Calculated properties

Q: What does r2SCAN meta-GGA give for monoclinic Te2SiO6 in P21/c, #14?
A: The hole mass (harmonic mean over directions) is 1.484 m_e.

Task: estimate the DFT (PBE) result for trigonal SnSi5C6 in P3m1, #156 (+1.6% uniaxial strain parallel to [0001]).
Answer: hole mass (harmonic mean over directions) 0.595 m_e, energy relative to the unstrained cell 4.148 meV/atom and uniaxial stress, positive in tension 7.291 GPa

Q: What does TPSS give for SnHfSi2O8 in Pm?
A: The hole mass (harmonic mean over directions) is 1.670 m_e.

Task: estimate the LAK result for tetragonal In3PAs2 in I-4m2, #119.
Answer: hole mass (harmonic mean over directions) 0.104 m_e